Computed values

* manganous acid (MnO(OH)2) (P1): r2SCAN+rVV10 energy of formation -1.54 eV per atom
* Pd2GaSb (palladium gallium antimonide) (Pmn2_1): DFT-r2SCAN energy of formation -0.51 eV per atom
* Cr3V2O10 (chromium vanadium oxide) (C2/m): r2SCAN+U energy of formation -2.26 eV per atom
* CdCrF5 (C2/c): r2SCAN+U energy of formation -2.79 eV per atom
* ThMn4As4 (thorium manganese arsenide) (P2/m): DFT-r2SCAN energy of formation -0.65 eV per atom
* Pb2OBrCl (Cmme): r2SCAN+rVV10 energy of formation -1.29 eV per atom
* Co2GeSi2 (P3m1): DFT-r2SCAN energy of formation -0.20 eV per atom
* Li6BeO4 (P42/nmc): DFT-r2SCAN energy of formation -2.14 eV per atom